DFT-PBEsol predicts that an atomically thin sheet of InSbTe3 (remark: doubtful) has an E_vac − E_VBM of 5.2 eV.
HSE06@PBE predicts that an atomically thin sheet of PdPtTeSeS2 (remark: doubtful) has an E_vac − E_VBM of 5.7 eV.
PET-MAD-S 1.6 (machine-learned potential) predicts that Mg2Cd2ZnHg3Te8 [Cm] has a V/N of 34 Å³/atom.
DFT-PBE gives the (001) face of baddeleyite-type HfO2 (t_film = 10.3 Å) an E_vac − E_VBM of 7.1 eV.
PET-OMAD-S (machine-learned potential) gives InGa2AlSb3As [Cm] a ΔHf of -0.1 eV/atom.
WC predicts that SiGeC2 [P-4m2] (remark: doubtful: it includes the strain energy of another functional's geometry) has a ΔE_mix vs. F-43m SiC and F-43m GeC of 8.766 meV per atom.
WC gives the (010) face of WVO4 [Cmmm, no. 65] (t_film = 6.9 Å) a computed bandgap of 0.0 eV.
DFT-r2SCAN predicts that ScInTa2O8 [P2, no. 3] has a mass density of 7.524 g cm⁻³, a mean nearest-neighbour distance of 1.961 Å, an a of 4.836 Å, a b of 5.758 Å, a lattice constant c of 5.151 Å and a lattice angle β of the conventional cell of 91.32 °.
SevenNet-0 (machine-learned potential) predicts that LaNi2SiGe [I4mm, no. 107] has a modulus of rigidity (Hill average) of 35.97 GPa, a Young's modulus E in the Hill approximation of 97.54 GPa, an elastic stiffness c11 of 175.5 GPa, an elastic stiffness c12 of 80.12 GPa, an elastic stiffness c13 of 90.57 GPa and an elastic stiffness c33 of 144.2 GPa.
r²SCAN+rVV10 gives NbMo2WS3Se5 [Pm, no. 6] (remark: doubtful) a mean density of states in a window of roughly ±0.4 eV centred on EF of 0.246 states/eV per atom.
HSE06@PBE gives a sheet of 1T-HfSe2 [P-3m1] (4 layers) an E_vac − E_VBM of 5.9 eV.
DFT-PBEsol predicts that antiperovskite Mn3AlN has a mean density of states in a window of roughly ±0.4 eV centred on EF of 0.767 states/eV per atom, a spin polarization near the Fermi level of -19.99 % and a maximum spin magnetic moment on a single atom of 0.949 Bohr magnetons.
HSE06@PBE gives the (001) face of SnSi2O6 [C2/c, no. 15] (t_film = 10.2 Å) an E_vac − E_VBM of 8.7 eV.
PBEsol+SOC predicts that the (110) face of ordered TiGa0.5Al0.5 [Pmmm, no. 47] (t_film = 9.2 Å) has a computed bandgap of 0.0 eV.
DFT-PBE predicts that Li2CO3 [P21/m, no. 11] (remark: doubtful: it includes the strain energy of another functional's geometry) has a ΔHf of -1.9 eV/atom. Experiment gives Li2CO3 (C2/c) a formation enthalpy of -1215.9 kJ/mol, or -2.1003 eV/atom (298 K).
DFT-PBEsol predicts that the (110) surface of CsCl-type SiRu [Pm-3m] (4.1 Å film) has a surface energy of 2.1 J/m^2.